Calculated properties

With PBE, we obtain for CaLaAsTe (space group P3m1) a ΔHf of -1.45 eV/atom.
Calculations on La₃AgCd₃Sn₂ (space group P6̄2m, No. 189) with r2SCAN yield a ΔHf of -0.64 eV/atom.
Calculations on Fe₂NI (space group Pna2₁, No. 33) with r2SCAN+rVV10 yield a ΔHf of -0.02 eV/atom.
With r2SCAN, we obtain for antifluorite K₂ReCl₆ a ΔHf of -1.58 eV/atom. Experiment gives it a formation enthalpy of -1310.4 kJ/mol, or -1.509 eV/atom (298 K).
With PBE, we obtain for SrPd₂Tl (space group P6₃/mmc, No. 194) a ΔHf of -0.40 eV/atom.
With PBE, we obtain for BaOsO₃ (space group R3̄m, No. 166) a ΔHf of -1.73 eV/atom.
With r2SCAN, we obtain for Li₅BiO₅ (space group C2/m, No. 12) a ΔHf of -1.77 eV/atom.
Calculations on Sb2Te2Se (space group R3m) with r2SCAN+D4 yield a ΔHf of -0.17 eV/atom.
With HSE06, we obtain for Be₂HBO₃F₂ (space group P1, No. 1) a ΔHf of -2.59 eV/atom.
Calculations on Ge₃B₄O₈S₄ (space group P1, No. 1) with PBE yield a ΔHf of -1.60 eV/atom.
With r2SCAN+rVV10, we obtain for Cs₂WO₄ (space group Fddd, No. 70) a ΔHf of -2.38 eV/atom.
Calculations on NaRh4As3 (space group P4/mmm) (no spin) with r2SCAN yield a ΔHf of -0.58 eV/atom.
Calculations on Pb2CdF6 (space group Immm) with PBE0 yield a ΔHf of -2.38 eV/atom.
Calculations on PdRhSe₄ (space group P2/m, No. 10) with r2SCAN yield a ΔHf of -0.40 eV/atom.
Calculations on Na₄TlBr₅ (space group I4/m, No. 87) with r2SCAN+rVV10 yield a ΔHf of -1.60 eV/atom.
Calculations on black phosphorus (P) (space group Cmce) with PBE yield a ΔHf of 0.00 eV/atom. When P (red, triclinic) is measured, the formation enthalpy is -17.6 kJ/mol (298 K).
Calculations on Cs₅AuSn₄ (space group I4̄, No. 82) (spin-restricted) with r2SCAN yield a ΔHf of -0.37 eV/atom.
With r2SCAN, we obtain for LiRuB (space group P4̄2₁m, No. 113) a ΔHf of -0.27 eV/atom.
With r2SCAN, we obtain for A15 W₃Si (space group Pm3̄n, No. 223) a ΔHf of -0.06 eV/atom.
Calculations on MgNi₃Ge₂O₈ (space group R3̄m, No. 166) with r2SCAN+U yield a ΔHf of -1.86 eV/atom.
With r2SCAN, we obtain for Ca2EuSbN (space group P4/mmm) a ΔHf of -1.26 eV/atom.
With PBEsol, we obtain for CaRu₂ (space group P6₃/mmc, No. 194) a ΔHf of 0.12 eV/atom.
Calculations on Li7Co4O12 (space group C2) with r2SCAN+U yield a ΔHf of -1.54 eV/atom.
Calculations on Na₂Au₉Zn₈ (space group R3̄m, No. 166) with r2SCAN yield a ΔHf of -0.21 eV/atom.
Calculations on K₄AgI₃ (space group Pm3̄m, No. 221) with r2SCAN+rVV10 yield a ΔHf of -1.19 eV/atom.
With r2SCAN, we obtain for Na₃AsF₆ (space group Aem2, No. 39) a ΔHf of -2.66 eV/atom.
Calculations on Li₅GdBi₃ (space group R3̄m, No. 166) with PBE yield a ΔHf of -0.58 eV/atom.
With r2SCAN+rVV10, we obtain for Sr₃Co₂O₅(OH)₂·2H₂O (space group P1, No. 1) a ΔHf of -1.77 eV/atom.
Calculations on PbReO₄Cl (space group Pmn2₁, No. 31) with r2SCAN+rVV10 yield a ΔHf of -1.71 eV/atom.
Calculations on Ca₃Ni₇B₂ (space group R3̄m, No. 166) with r2SCAN yield a ΔHf of -0.32 eV/atom.
Calculations on CaNi₂Si₅ (space group P4mm, No. 99) with r2SCAN yield a ΔHf of -0.39 eV/atom.
With r2SCAN+rVV10, we obtain for Tl₂MnTe₂ (space group Ibam, No. 72) a ΔHf of -0.42 eV/atom.